Calculated properties

Compound, Symmetry, System, Method, Remark, Result, experiment
SnSiGe2, "Fmm2, orthorhombic", under biaxial strain of +4.5% in the (010) plane, SOGGA, -, volume per atom 26.8 Å3/atom, -
Sr2IrRuFe2Ge4, C222, -, PBEsol, -, a 5.811 Å; lattice parameter b 10.65 Å; unit-cell edge length c 5.810 Å; crystal density 8.040 g/cm³; average nearest-neighbour interatomic distance 2.560 Å, -
Zr2VFe3, "R-3m, rhombohedral", -, optB88-vdW+SOC, doubtful, DOS within ~0.2 eV of EF 1.155 states/eV per atom; largest on-site spin moment 1.429 μB; highest atom-resolved orbital moment mL in absolute value 0.052 μB, -
MnFeB2, "Amm2, orthorhombic", -, HISS, -, calculated band gap 0.00 eV, -
TiRhCuSn, F-43m, -, PBEsol, doubtful: the cell is unstable against strain in DFT, c11 165.3 GPa; c12 175.3 GPa; c44 71.25 GPa, -
B2BrI5, "Pm, monoclinic", under an applied pressure of 4 GPa, PBEsol+D3(BJ), -, calculated smallest direct gap 1.748 eV, -
In4PAs2Sb, "P-42m, tetragonal", -, HISS, -, calculated band gap 0.56 eV, -
Si4GeSn3, "Cm, monoclinic", -3% axial strain along [100] at fixed cross-section, SevenNet-l3i5 (machine-learned potential), -, E(ε) − E(0) 7.606 meV atom⁻¹; uniaxial normal stress (compression negative) -3.200 GPa, -
MgScCuSn, "F-43m, cubic", -, AM05, -, volume per atom 18.8 Å3/atom, -
CsInBr3, "Imm2, orthorhombic", -, HSE06, -, calculated band gap 3.61 eV, -
BaLaCu2Bi2, "P-3m1, trigonal", -, r2SCAN, -, volume per atom 28.5 Å3/atom, -
YAgSe2, "C2/m, monoclinic", -, HSE06, -, volume per atom 26.4 Å3/atom, -
GdTeCl, "P4/nmm, tetragonal", -, WC, -, net spin moment 2.33 Bohr magnetons per atom, -
Cs2KCo3Se6, C2/m, +1.2% biaxial strain in the (100) plane, PBEsol, -, calculated smallest direct gap 0.514 eV, -
BaSrW2O8, "I-4, tetragonal", -, CHGNet 0.3.0 (machine-learned potential), -, aggregate shear-wave velocity VS 1.674 km s⁻¹; Debye characteristic temperature from elastic data 220.7 K, -
SrMg6Y, P4/mmm, -, PBEsol, -, DOS within ~0.2 eV of EF 0.848 states/eV per atom, -
r-BN, R3m, at 4.5 GPa, r2SCAN+rVV10, -, "lowest zone-centre optic mode frequency (negative when imaginary) 740.9 cm-1; κL (⊥ c, 300 K) 548.9 W/m·K; average κL at 300 K (isotopically pure) 442.4 W/m·K", "BN (hexagonal, P63/mmc) at ambient pressure: thermal conductivity 400 W/(m K) (in the basal plane, 298 K, bulk, approximate)"
Y3N2, "P-3m1, trigonal", -, r2SCAN, -, ρ0 × λ (∥ c) 110.5 10⁻¹⁶ Ω m², -
CsYSe2, "R3m, rhombohedral", at the lattice parameters of CsScSe2, r2SCAN, -, calculated smallest direct gap 2.625 eV, -
InAlAsP, P2221, -, PET-MAD-S 1.6 (machine-learned potential), -, volume per atom 24.2 Å3/atom, -
HfMoS4, "Pm, monoclinic", -, rVV10, -, lowest zone-centre optic mode frequency (negative when imaginary) 92.26 cm-1, -
CuBC4N4, P-43m, -, PET-OMAD-S (machine-learned potential), -, volume per atom 15.5 Å3/atom, -
Mg3Hf2Ru, "P4/mmm, tetragonal", -, PET-OMat-S (machine-learned potential), -, ΔHf -0.16 eV atom⁻¹, -
Y2InSc3O6, "C2/m, monoclinic", -, LDA, -, ΔHf -2.77 eV atom⁻¹, -
Rb2Li2TeSe, "Imma, orthorhombic", uniaxially strained by +1% along [001], PET-OMat-S (machine-learned potential), -, volume per atom 30.5 Å3/atom, -
Zr2GaC, "R3m, rhombohedral", -, PBEsol, -, lowest zone-centre optic mode frequency (negative when imaginary) 104.8 cm-1, -
HfVW, "P3m1, trigonal", at the lattice parameters of TiVW, WC, -, DOS within ~0.2 eV of EF 1.110 states/eV per atom; ⟨vF⟩ 3.316 10⁵ m/s, -
Ga4AlP2As3, "R3m, rhombohedral", -, HSE06, -, ΔHf -0.52 eV atom⁻¹, -
BaSrTe2, R3m, -, PBEsol, -, hole effective mass (harmonic mean over directions) 0.336 m_0; Hill-averaged shear modulus GH 17.56 GPa; Young's modulus (Voigt–Reuss–Hill average) 44.75 GPa; ΔE relative to P4/mmm 39.60 meV atom⁻¹; Voigt-Reuss-Hill Poisson ratio ν_VRH 0.274, -
ScCu2GaO4, "P-3m1, trigonal", -, r2SCAN, without LO-TO splitting, maximum zone-center phonon frequency (no LO-TO splitting) 756 cm-1, -
Ag2SiSe3, Cmc21, -, PBEsol, -, volume per atom 23.9 Å3/atom, -
NbTa2VC2, "Pm, monoclinic", -, PBEsol, -, volume per atom 13.0 Å3/atom, -